Computed values

At the HSE06-D3(BJ)//r2SCAN+rVV10 level, the reaction O-[C6H15Si]* + MoO2Cl2 → O-MoOCl2(O[C6H15Si])* at a full inhibitor layer of butyl(dimethylamino)dimethylsilane (bound by SiMe2(nBu)(NMe2) + H* → SiC6H15* + C2H7N; 2.1 per nm²), less one molecule per cell, on amorphous SiO$_2$ with 4.1 OH/nm² (1.45 nm² supercell) (remark: not checked against measurements; an unconfirmed saddle; one patch of a glass that a learned potential made; the slab has a lower form) shows an apparent activation energy relative to the separated reactants of 0.79 eV and an energy barrier with respect to the adsorbed state of 1.58 eV.